Calculations on ScCpCl adsorbed on Sc/Si-terminated ScSi(010) (axes c < a < b) with optB88-vdW//rev-vdW-DF2 (remark: the same calculation in rev-vdW-DF2 missed its lab check; the program warned about an electronic state) yield a formation energy (against Sc(s), CH4(g), HCl(g) and H2(g)) of 0.99 eV.

With HISS, we obtain for interstitial O near the interface of SiO2 on Si3N4 (1.9 Å into the amorphous SiO2 from interface 1, bonded to 2 Si at charge +2, bonded to 2 Si at charge -2, Fermi level at the VBM of amorphous Si3N4, against O2 molecules) (remark: one site in one model; includes a wider rearrangement of the stack; the defect moves or rebonds away from this site; not checked against measurements) a formation energy (charge 0) of -1.16 eV.

Calculations on F_O in amorphous In-Ga-Zn-O (In:Ga:Zn = 2:1:3) (replacing O that was bonded to In at 2.15, 2.18, 2.22 and 2.28 Å, Fermi energy at the conduction band edge, with respect to ½F₂ and ½O₂) with r²SCAN (remark: a learned potential made the glass; not checked against measurements; one site in one model) yield a formation energy (charge +1) of -1.63 eV.

With r²SCAN+rVV10//rev-vdW-DF2, we obtain for Ru(cyclo[CH2CHCHCHCHCH])(cymene) adsorbed on Ru(10-15) (cymene: p-cymene) (remark: the same calculation in rev-vdW-DF2 missed its lab check) a formation energy (against Ru(s), CH4(g) and H2(g)) of 11.58 eV.

With optB88-vdW//rev-vdW-DF2, we obtain for Al(CH₃O)Cl adspecies on the Al termination of Al₃Ta(110) (remark: the same calculation in rev-vdW-DF2 missed its lab check) a formation energy (against Al(s), CH4(g), H2O(g), HCl(g) and H2(g)) of -2.51 eV.

Calculations on fluorine incorporated in place of oxygen in a low-density amorphous InGaZnO₄ network (mass density 4.75 g/cm³) (Fermi level at the conduction band edge, reference states ½F₂ and ½O₂, oxygen site with original nearest neighbors Ga (1.82 Å) and In (2.15, 2.16 Å)) with HSE06 (remark: a learned potential made the glass; not checked against measurements; one site in one model) yield a formation energy (charge +1) of -0.47 eV.

With optB88-vdW//rev-vdW-DF2, we obtain for Co(CH₂CHCH₂) adspecies on the Si termination of CoSi₂(111) (remark: the same calculation in rev-vdW-DF2 missed its lab check) a formation energy (against Co(s), CH4(g) and H2(g)) of 1.72 eV.

With RPBE//rev-vdW-DF2, we obtain for CH₃N(CH₃)CH₂C(CH₂)O on Cu(111) (remark: the same calculation in rev-vdW-DF2 missed its lab check) a formation energy (against CH4(g), H2O(g), NH3(g) and H2(g)) of 7.65 eV.

With optB88-vdW//rev-vdW-DF2, we obtain for CH3NH adsorbed on Rh(111) (remark: the same calculation in rev-vdW-DF2 missed its lab check) a formation energy (against CH4(g), NH3(g) and H2(g)) of 0.30 eV.

With RPBE//rev-vdW-DF2, we obtain for CH3CO adsorbed on Ir(211) (remark: the same calculation in rev-vdW-DF2 missed its lab check) a formation energy (against CH4(g), H2O(g) and H2(g)) of 1.63 eV.

With HSE06 (relaxed in HSE06), we obtain for F on O's site in amorphous In-Zn oxide (In:Zn = 1:5) (at an O site originally bonded to Zn at 1.94 Å, In at 2.09 Å, In at 2.25 Å, Fermi level at the conduction band minimum, against ½F2 and ½O2) (remark: a learned potential made the glass; not checked against measurements; one site in one model; may include the glass's own relaxation) a formation energy (charge +1) of -1.46 eV.

With r²SCAN+rVV10//rev-vdW-DF2, we obtain for CH₂CH* on Al/Ni-terminated NiAl(110) precovered with 6.4 Al(CH₃)/nm² (periodic surface cell of 0.94 square nanometres) (remark: the same calculation in rev-vdW-DF2 missed its lab check on clean surfaces; the layer rearranges into a higher form than its reference, and a lower one may exist) a formation energy (against CH4(g) and H2(g)) of 3.11 eV and a change in adsorption energy from the clean surface (positive if weaker) of 0.64 eV.

Calculations on CNH adsorbed on Ni(111) with rev-vdW-DF2 (remark: this method missed its lab check) yield a formation energy (against CH4(g), NH3(g) and H2(g)) of 1.59 eV.

Calculations on a Si vacancy near the interface of HfO2 on Si(001) (4.6 Å into the Si from interface 1, the upper (001) face of Si against HfO2, at a site bonded to 4 Si, Fermi level at the VBM of Si, against Si) with r²SCAN (remark: one site in one model; the defect moves or rebonds away from this site; not converged with the cell's size; not checked against measurements) yield a formation energy (charge -1) of 3.00 eV.

With HSE06, we obtain for Cl_O in amorphous In-Ga-Zn-O (In:Ga:Zn = 2:3:1) (site: O, original coordination: 2 Ga (1.84, 1.87 Å) + 1 In (2.07 Å), Fermi level: CBM, reference states: ½Cl₂ and ½O₂) (remark: a learned potential made the glass; not checked against measurements; one site in one model) a formation energy (charge +1) of 2.41 eV.

Calculations on TaI₂ adspecies on the Si termination of TaSi₂(101̄2) with rev-vdW-DF2 (remark: this method missed its lab check; the surface itself rearranges) yield a formation energy (against Ta(s), HI(g) and H2(g)) of -3.32 eV.

With rev-vdW-DF2, we obtain for SiClOC(CH3)(CHC(CH3)(O)) adsorbed on Si-terminated MnP-type RhSi(011) (axes b < a < c) (remark: this method missed its lab check) a formation energy (against CH4(g), H2O(g), SiH4(g), HCl(g) and H2(g)) of 1.13 eV.

With optB88-vdW//rev-vdW-DF2, we obtain for atomic Ru adsorbed on Al-terminated RuAl(100) precovered with 5.6 CH3 per nm² (1.07 nm² cell) (remark: the same calculation in rev-vdW-DF2 missed its lab check on clean surfaces) a formation energy (against Ru(s)) of 1.30 eV and a change in adsorption energy from the clean surface (positive if weaker) of -0.07 eV.

Calculations on NH adsorbed on the Mo/N-terminated (001) surface of β-Mo₂N with RPBE//rev-vdW-DF2 (remark: the same calculation in rev-vdW-DF2 missed its lab check) yield a formation energy (against NH3(g) and H2(g)) of -0.29 eV.

With DD-PBE0, we obtain for interstitial O in amorphous In-Ga-Zn oxide (In:Ga:Zn = 3:1:1) (at a site where it rests at charge 0 as a peroxide ion, with O bonded to In at 2.19 Å, In at 2.25 Å, and O bonded to Zn at 2.05 Å, In at 2.23 Å, Fermi level at the conduction band minimum, against ½O2) (remark: a learned potential made the glass; not checked against measurements, and a related check on crystals missed; a single hole may be bound too weakly; one site in one model) a formation energy (charge -1) of 0.32 eV.

With optB88-vdW//rev-vdW-DF2, we obtain for CH3CCHCH adsorbed on Si-terminated PtSi(011) (axes b < a < c) (remark: the same calculation in rev-vdW-DF2 missed its lab check) a formation energy (against CH4(g) and H2(g)) of 3.30 eV.

With RPBE//rev-vdW-DF2, we obtain for CH₂C(C)NC adsorbed on the Co/Si-terminated CoSi(100) surface (remark: the same calculation in rev-vdW-DF2 missed its lab check) a formation energy (against CH4(g), NH3(g) and H2(g)) of 7.70 eV.

Calculations on SiFI₂ adspecies on the Si termination of NiSi₂(111) with RPBE//rev-vdW-DF2 (remark: the same calculation in rev-vdW-DF2 missed its lab check) yield a formation energy (against HF(g), SiH4(g), HI(g) and H2(g)) of -2.54 eV.

With r²SCAN, we obtain for N_O in amorphous In-Ga-Zn-O (In:Ga:Zn = 1:1:2) (O site coordinated by one Ga (1.90 Å), two Zn (2.08, 2.25 Å) and one In (2.09 Å) in the pristine host, Fermi level at CBM, relative to ½N₂ and ½O₂) (remark: a learned potential made the glass; not checked against measurements, and a related check on crystals missed; one site in one model; the holes would rather be in the valence band) a formation energy (charge +1) of 5.91 eV.

Calculations on the adsorbed Ta(NH)F₂ species on the N-terminated (101̄1) facet of ε-phase TaN with optB88-vdW//rev-vdW-DF2 (remark: the same calculation in rev-vdW-DF2 missed its lab check) yield a formation energy (against Ta(s), HF(g), NH3(g) and H2(g)) of -5.80 eV.

With rev-vdW-DF2, we obtain for CCCC(CF)O adsorbed on Al-terminated θ-CuAl2(001) (remark: this method missed its lab check; the surface itself rearranges) a formation energy (against CH4(g), H2O(g), HF(g) and H2(g)) of 8.36 eV.

With RPBE//rev-vdW-DF2, we obtain for CH₃C(CH₃)N on Co(0001) (remark: the same calculation in rev-vdW-DF2 missed its lab check) a formation energy (against CH4(g), NH3(g) and H2(g)) of 3.21 eV.

With r²SCAN, we obtain for interstitial H near the interface of SiO2 on Si0.75Ge0.25(001) strained to Si (1.0 Å into the Si0.75Ge0.25 from interface 2, bonded to 1 O at charge +1, bonded to 1 Si at charge -1, Fermi level at the VBM of Si0.75Ge0.25, against H2 molecules) (remark: one site in one model; probably a metastable form; not checked against measurements) a formation energy (charge 0) of 1.43 eV.

With r²SCAN, we obtain for a single oxygen vacancy near the interface between (100)-oriented orthorhombic Hf₀.₅Zr₀.₅O₂ and the amorphous SiO₂ beneath it (0.3 Å into the orthorhombic Hf0.5Zr0.5O2 from interface 2, at a site bonded to 1 Hf + 1 Si + 1 Zr, Fermi level at the VBM of orthorhombic Hf0.5Zr0.5O2, against O2 molecules) (remark: one site in one model; the defect moves or rebonds away from this site; not checked against measurements) a formation energy (charge +2) of -0.26 eV and a formation energy (charge +1) of 3.40 eV.

Calculations on interstitial O in amorphous In-Ga-Zn oxide (In:Ga:Zn = 3:2:1) (at a site where it rests at charge 0 as a peroxide ion, with O bonded to In at 2.13 Å, and O bonded to In at 2.26 Å, In at 2.36 Å, In at 2.37 Å, Fermi level at the conduction band minimum, against ½O2) with HISS (remark: a learned potential made the glass; not checked against measurements, and a related check on crystals missed; a single hole may be bound too weakly; one site in one model) yield a formation energy (charge -1) of 0.31 eV.

With HSE06, we obtain for F on O's site in amorphous In-Ga-Zn oxide (In:Ga:Zn = 3:1:2) (at an O site originally bonded to In at 2.07 Å, In at 2.13 Å, In at 2.15 Å, Fermi level at the conduction band minimum, against ½F2 and ½O2) (remark: a learned potential made the glass; not checked against measurements; one site in one model) a formation energy (charge +1) of -1.74 eV.

With r²SCAN, we obtain for nitrogen vacancy (V_N) in the vicinity of the Si₃N₄/Si(001) interface (3.2 Å from interface 1 on the amorphous Si₃N₄ side, bonded to 3 Si atoms, EF at the valence-band top of Si, relative to molecular N₂) (remark: one site in one model; the defect moves or rebonds away from this site; not checked against measurements) a formation energy (charge -1) of 3.42 eV.